Simulation summary

| formula | symmetry | system | functional | remark | result |
|---|---|---|---|---|---|
| Al₅P₂Sb₃ | Imm2, no. 44 | - | r2SCAN+SOC | doubtful: it includes the strain energy of another functional's geometry | formation enthalpy -0.41 eV per atom |
| AlMo₄S₈(001) surface | I-4m2, no. 119 | 14.5-Å-thick slab | DFT (r2SCAN) | - | density of states N(E) averaged over approximately EF ± 0.2 eV 0.309 states/eV per atom; spin polarization around the Fermi energy 1.37 %; maximum spin magnetic moment on a single atom 0.221 μB |
| Zn₄CuCoMn₂ | Pmmm, no. 47 | - | PBEsol+DMFT | - | largest long-lived d-shell local moment in the paramagnetic state 3.133 μB; maximum instantaneous local moment of a d shell 3.333 μB |
| NbRuGe | P-6m2 | (11-20) surface, 6.4 Å film | DFT (r2SCAN) | - | surface formation energy 2.33 J/m2 |
| PbSnPd₂F₁₂ | R-3m, no. 166 | - | hybrid DFT (HSE06) | - | volume 13.5 Å3/atom |
| Sr6HfO8 | Fm-3m | - | hybrid DFT (HSE06) | doubtful: it includes the strain energy of another functional's geometry | formation enthalpy -3.03 eV per atom |
| TeP2O6Cl2 | P-3 | - | rev-vdW-DF2 | - | volume 19.5 Å3/atom |
| Al₂Ti₅C₃ MAX phase | - | substitutional Pd impurity at the Al site (Pd_Al), 1 in every 8 substituted | rev-vdW-DF2 | doubtful: it includes the strain energy of another functional's geometry | energy of substitution 0.40 eV |
| L12 Pt₃Ti(311) surface | Pm-3m, no. 221 | 4.7-Å-thick slab | DFT (r2SCAN) | - | surface formation energy 2.17 J/m2 |
| Rb₂Cs₂AsI | Cm, no. 8 | - | optB88-vdW | - | calculated E_gap 0.00 eV |
| Bi₄InAg₃Sr₂ | C222, no. 21 | substitutional Mg impurity at the Ag site (Mg_Ag) (4-fold site), 1 in every 9 substituted | SOGGA | doubtful: it includes the strain energy of another functional's geometry | energy of substitution -0.28 eV |
| Pd7InGe2 | Fmmm | As substituting for Ge, 1 in 6 | DFT (r2SCAN) | - | energy of substitution 0.22 eV |
| Mg2Au3Bi | P4/mmm | (101) surface, 15.8 Å film | DFT (r2SCAN) | - | surface formation energy 0.88 J/m2 |
| RhRuTaGe | I-4m2, no. 119 | - | DFT-PBEsol | - | volume 14.5 Å3/atom |
| Mg₅Se₄Te | I-4m2, no. 119 | - | HSE12s | - | calculated E_gap 2.78 eV |
| TaGeTe₄ | Cmc2₁, no. 36 | - | r2SCAN-L | doubtful: it includes the strain energy of another functional's geometry | formation enthalpy -0.19 eV per atom |
| AlYO₃ | Pnma, no. 62 | substitutional Pd impurity at the Al site (Pd_Al), doped with 12.5% palladium | DFT (r2SCAN) | - | total spin magnetic moment of the cell 1 μB; maximum spin magnetic moment on a single atom 0.606 μB |
| La2Rh2Pd4B | P4/mmm | In substituting for Pd (13-fold site), 1 in 16 | DFT (r2SCAN) | - | length of lattice vector a 4.309 Å; c 8.311 Å; mean distance between the dopant and the closest atom 2.617 Å; relative change in volume per atom 1.280 % |
| Ga₂SeS | R-3m, no. 166 | substitutional Cl impurity at the S site (Cl_S), 1 in every 8 substituted | DFT (LDA) | doubtful: the moment doesn't fit the electron count, so bands are partly filled on this k-mesh | total spin magnetic moment of the cell 0.630 μB; maximum spin magnetic moment on a single atom 0.125 μB |
| Mo₂Ti₃ | - | (0001) film, approx. thickness: 9 Å, orientation: {111} (parent cubic basis) | DFT (r2SCAN) | - | work function 3.70 eV |
| ZrGe₂N₄ | I-42d, no. 122 | - | PET-MAD-S 1.6 (machine-learned potential) | - | volume 11.7 Å3/atom |
| SrScCuTe3 | Cmcm | - | r2SCAN+rVV10 | - | harmonic mean of the directional hole effective masses 0.295 mₑ |
| Mo₄TiS₈Se₂ | Cm, no. 8 | sheet, 1 ML | HSE06+D3(BJ) | doubtful: it includes the strain energy of another functional's geometry | formation enthalpy -0.90 eV per atom |
| WMoCo₁₀Si₈ | I4/mmm, no. 139 | - | BEEF-vdW | - | density of states N(E) averaged over approximately EF ± 0.4 eV 0.627 states/eV per atom; spin polarization around the Fermi energy -2.98 %; maximum spin magnetic moment on a single atom 0.539 μB |
| Janus SnSSe | - | sheet, 5-layer stack | r2SCAN+D3(BJ) | - | harmonic mean of the directional hole effective masses 0.429 mₑ |
| normal spinel Al₂NiO₄ | - | substitutional Sn impurity at the Al site (Sn_Al), 1 in every 16 substituted | HISS | - | total spin magnetic moment of the cell 15 μB; maximum spin magnetic moment on a single atom 1.713 μB |
| BaSbAs₂ | C2/m, no. 12 | - | DFT (r2SCAN) | - | density of states N(E) averaged over approximately EF ± 0.4 eV 0.090 states/eV per atom |
| ZnAgTi₄ | P4/mmm, no. 123 | - | PBEsol+DMFT | - | largest long-lived d-shell local moment in the paramagnetic state 0.133 μB; maximum instantaneous local moment of a d shell 1.688 μB; mass enhancement m*/m 1.187 |
| Nb5AlSn2 | I4/mcm | - | PET-OMat-S (machine-learned potential) | without LO-TO splitting | top zone-centre optical mode 432 1/cm |
| Sb₄Te₂Se | C2/m, no. 12 | - | optB88-vdW | - | calculated HOMO-LUMO energy gap ΔEHL 0.000 eV |
| MoNb₅C₃N₃ | P3m1, no. 156 | neutral Nb vacancy defect (Vac_Nb) (site 1 of 5), relative to the pure elements, supercell of 48 atoms | MACE-MPA-0 (machine-learned potential) | - | E_f 3.25 eV |
| Ga3AlSb4 | Pm | Ni substituting for Al, 1 in 4 | r2SCAN+rVV10 | doubtful: the moment doesn't fit the electron count, so bands are partly filled on this k-mesh | calculated HOMO-LUMO energy gap ΔEHL 0.000 eV |